HSE06 ΔSCF on r2SCAN+rVV10 geometries gives a surface Hf atom (bonded to 6 O, and to Cl of the adsorbate; 1.6 Å below the adsorbate-free surface's top heavy atom; one of 2 alike) beside intact adsorbed SOCl2 on hydroxylated m-HfO2(-111) with terminal and bridging OH coverages of 2.3 and 2.3 nm⁻² (adsorbed at an areal density of 0.76/nm²) (remark: its lab check passed, but had no case like this; partly dissociated, with a bond stretched by over 18%; at best metastable, as a reacted form is lower; less sure for a transition metal in a compound) a core-level Hf 4f7/2 binding-energy shift (relative to the substrate's own line) of 0.20 eV.